{"formula": "Ag5Zn8", "sg": "I-43m, cubic", "xc": "r2SCAN", "CIE L*": 88, "a* (CIELAB colour)": -1, "CIELAB b*": -1, "colour coordinate C* (CIELAB)": 2}
{"formula": "Sr3Al2Ge2", "sg": "Immm, orthorhombic", "xc": "r2SCAN", "CIE L*": 72, "a* (CIELAB colour)": 0.00, "CIELAB b*": -2, "colour coordinate C* (CIELAB)": 2}